BiSb₃Se₂Te₄, ultrathin sheet | PBE (remark: doubtful) | hole conductivity effective mass (directional harmonic mean) 0.762 m0
ZrPI (P3m1, no. 156), ultrathin sheet, 2 layers | AM05 | hole conductivity effective mass (directional harmonic mean) 0.363 m0
SnGeSi₂O₈ (P1, no. 1) | rSCAN (remark: doubtful) | hole conductivity effective mass (directional harmonic mean) 2.061 m0
4H-GaSe, ultrathin sheet, 1 layer | r2SCAN+D3(BJ) | hole conductivity effective mass (directional harmonic mean) 2.929 m0
InGa₃AlP₅ (R3m, no. 160) | r2SCAN | hole conductivity effective mass (directional harmonic mean) 0.317 m0
Na₃LiNb₄O₁₂ (C2, no. 5) | r2SCAN | hole conductivity effective mass (directional harmonic mean) 3.344 m0 | highest Γ-point phonon frequency of the simulation cell 804.8 cm^-1
Sc₂TaNbO₈ (P2, no. 3) | r2SCAN (remark: doubtful) | hole conductivity effective mass (directional harmonic mean) 2.696 m0
MgCdCo₄O₈ (F4̄3m, no. 216) | PBE (remark: doubtful) | hole conductivity effective mass (directional harmonic mean) 3.488 m0
AgAlTe₂ (Fdd2, no. 43) | PBE | hole conductivity effective mass (directional harmonic mean) 0.241 m0
Rb₄Al₃GaO₈ (P4̄m2, no. 115) | PBEsol (remark: doubtful) | hole conductivity effective mass (directional harmonic mean) 1.964 m0
WMoSe₄ (Pmma, no. 51), ultrathin sheet, 4 layers | PBE+D3(BJ) | hole conductivity effective mass (directional harmonic mean) 0.867 m0
CsRb₃Na₂O₆ (Pmm2, no. 25) | WC | hole conductivity effective mass (directional harmonic mean) 4.995 m0
MgV₂O₆ (Amm2, no. 38) | PBEsol (remark: doubtful) | hole conductivity effective mass (directional harmonic mean) 2.225 m0
Hf₂ZrTiN₄Br₄ (Fmm2, no. 42), ultrathin sheet, 1 layer | r2SCAN+D3(BJ) | hole conductivity effective mass (directional harmonic mean) 0.398 m0
In2Ga3AlN6 (Pm) | PBE | hole conductivity effective mass (directional harmonic mean) 0.283 m0
NaLi₂AgCl₄ (R3m, no. 160) | PBE | hole conductivity effective mass (directional harmonic mean) 2.969 m0
ZnSiN2 (R3m) | PBE | hole conductivity effective mass (directional harmonic mean) 0.524 m0 | G_Hill 90.39 GPa | polycrystalline Young's modulus (Hill) 229.9 GPa | elastic stiffness coefficient c11 313.6 GPa | elastic stiffness coefficient c12 109.5 GPa
Ba₄Zr₂HfTiO₁₂ (I4mm, no. 107) | rSCAN (remark: doubtful) | hole conductivity effective mass (directional harmonic mean) 1.263 m0
Sc₃InGa₂N₆ (R3, no. 146) | PBE | hole conductivity effective mass (directional harmonic mean) 2.229 m0 | G_Hill 56.14 GPa | polycrystalline Young's modulus (Hill) 148.6 GPa | highest Γ-point phonon frequency of the simulation cell 620.1 cm^-1 | mixing energy relative to ScInN₂ and ScGaN₂ in the P3m1 structure -7.723 meV atom⁻¹ | Voigt-Reuss-Hill Poisson ratio ν_VRH 0.324
In₅P₄As (Imm2, no. 44) | RPBE | hole conductivity effective mass (directional harmonic mean) 0.104 m0
3R-MoSe₂ (R3m, no. 160), ultrathin sheet, 1 layer | LDA | hole conductivity effective mass (directional harmonic mean) 0.657 m0
Pb2SnSiO6 (R-3) | PW91 | hole conductivity effective mass (directional harmonic mean) 0.725 m0
Cd₃HgSTe₃ (R3m, no. 160) | r2SCAN | hole conductivity effective mass (directional harmonic mean) 0.177 m0 | G_Hill 14.29 GPa | polycrystalline Young's modulus (Hill) 38.38 GPa | elastic stiffness coefficient c11 68.91 GPa | elastic stiffness coefficient c12 35.45 GPa | elastic stiffness coefficient c13 25.09 GPa
tetragonal SrTiO₃ (I4/mcm, no. 140) | PBEsol (remark: doubtful) | hole conductivity effective mass (directional harmonic mean) 1.512 m0